DFT results

Formula; Space group; System; Functional; Total energy with respect to the P-3m1 configuration with 33% unlike-atom pairs [meV per atom]
Ba3OS2; P-3m1; P3m1 ordered phase, 33% dissimilar pairs; r2SCAN+D3(BJ)-ATM; 0.000